DFT results

LDA (VWN) run on CaPd2Zn2 (I4/mmm, no. 139) finished: density of states N(E) averaged over approximately EF ± 0.2 eV = 0.343 states/eV per atom
PET-OMAD-S (machine-learned potential) run on KAlSi (P6_3/mmc, no. 194) finished: bulk modulus = 35 GPa
SevenNet-l3i5 (machine-learned potential) run on AgLiHgSiS4 (I-4, no. 82) (remark: without LO-TO splitting) finished: highest-frequency Γ mode without LO–TO splitting = 492 cm⁻¹
r²SCAN run on tetragonal BaO2 (I4/mmm) finished: lattice parameter a = 3.810 Å, ρ = 5.648 g cm⁻³, mean separation ⟨d⟩ between barium and its 10 closest neighbors = 2.773 Å [measured: a = 3.816, c = 6.851 Å (C11, tetragonal), density 5.43 g/cm³ (tetragonal)]
r²SCAN run on Sc2SiS (R-3m, no. 166) finished: cell volume per atom = 19.3 A^3/atom
GGA-PBEsol run on In2AlGaSe4 (C2, no. 5) finished: wavenumber of the lowest-lying optical phonon at the Brillouin zone centre (negative if imaginary) = 26.33 cm⁻¹
HSE12 run on ScPtCuIn (F-43m, no. 216) finished: wavenumber of the lowest-lying optical phonon at the Brillouin zone centre (negative if imaginary) = 77.28 cm⁻¹
PET-OMAD-S (machine-learned potential) run on BaCaSe2 (R-3m, no. 166) (remark: without LO-TO splitting) finished: highest-frequency Γ mode without LO–TO splitting = 202 cm⁻¹